Calculated properties

At the r²SCAN+D3(BJ)-ATM+SOC level, a (010)-oriented orthorhombic Ca2AuGa surface (Amm2) (8.2 Å thick film) shows a WF of 3.04 eV.
According to DD-r²SCANH, a neutral N vacancy (next to 1 Ge, 2 Y and 1 Zn) in YZnGeN3 (Cc) (36-atom cell) has a calculated E_gap (HOMO-LUMO) of 1.423 eV, a total spin magnetic moment of the cell of 1 Bohr magnetons and a largest local spin magnetic moment μ_spin of 0.072 Bohr magnetons.
According to PBEsol, orthorhombic HfTiMoC2N (Imm2) has a volume per atom of 10.6 Å³/atom.
According to r2SCAN, a K atom occupying a Nb lattice site in pyrochlore calcium pyroniobate (1 of 8 replaced) has a lattice parameter a of 10.54 Å, a mean distance between the dopant and its 6 nearest neighbours of 2.556 Å and a ΔV_atom/V_atom of 3.187 %.
According to r2SCAN, a Cr atom occupying a vanadium lattice site in orthorhombic CaV2O5 (Pmmn) (1 of 8 replaced) (remark: not the ground state; doubtful) has a substitution energy of 2.07 eV.
At the r2SCAN level, Ti4VBi2 (I4/mcm) shows an electronic DOS in a window of about ±0.4 eV centered on the Fermi energy of 0.838 states/eV per atom, a Hill shear modulus of 43.17 GPa, an E_VRH of 107.6 GPa, a single-crystal elastic constant C11 of 138.8 GPa, a single-crystal elastic constant C12 of 47.34 GPa and a single-crystal elastic constant C13 of 32.16 GPa.
According to HSE06, the (100) surface of Zn2In3 (P4/mbm) (14.4 Å film) (remark: doubtful: it includes the strain energy of another functional's geometry) has a surface energy per unit area of 0.50 J/m2.
According to PBEsol, monoclinic Sr2AgGe2 (C2/m) has a θD^el of 255.9 K.
At the r²SCAN+rVV10 level, a neutral Pd antisite on the Te site in tetragonal CrPd5Te (P4/mmm) (28-atom supercell, referenced to the pure elements) (remark: not the ground state; doubtful: it includes the strain energy of another functional's geometry) shows an E_f of 1.78 eV.
At the HSEsol+SOC level, a film with its surfaces parallel to the (100) planes of SnTe5 (around 11 angstroms thick, outermost tellurium swapped out for selenium) shows a WF of 5.79 eV.
At the r²SCAN+rVV10 level, a neutral vacancy on the Si sublattice in hexagonal ordered LaNiGe0.5Si0.5 (P-6m2) (24 atoms per supercell) shows an electronic DOS in a window of about ±0.4 eV centered on the Fermi energy of 0.871 states/eV per atom.
According to r²SCAN+D3(BJ), a sheet of PtNb2S6 (C2/m) (2 layers) has an electronic DOS in a window of about ±0.2 eV centered on the Fermi energy of 0.133 states/eV per atom.